Simulation summary

hydroxylated monoclinic HfO2(-111), with 2.3 terminal OH and 2.3 bridging OH per nm², after 4.6 exchanges per nm² of OH for F, one impact of a neutral 50 eV Ar atom, incident along the normal, aimed at a point 0.1 Å from the highest Hf atom, on a line that passes 1.88 Å from F 0.6 Å above the top and 0.10 Å from Hf 0.4 Å below the top, slab at 0 K; r2SCAN molecular dynamics (remark: the pseudopotentials make the closest collision's repulsion too high; one trajectory, not a mean); Ar projectile depth at deepest penetration (from the topmost host atom, positive downward) -0.92 Å; projectile–F distance of closest approach 2.01 Å; projectile–Hf distance of closest approach 1.37 Å; projectile–O distance of closest approach 2.34 Å; max. recoil energy (target O atoms) 4.56 eV; max. recoil energy (target Hf atoms) 25.55 eV